Computed values

crystal & space group & method & 2p-projected electron count per O site in the occupied bands & centroid of the occupied O 2p PDOS (E$_{VBM}$ = 0) [eV] \\
\hline
Ba2MnSi2O7 & C2/c & r2SCAN+U & 5.3 & -3.24 \\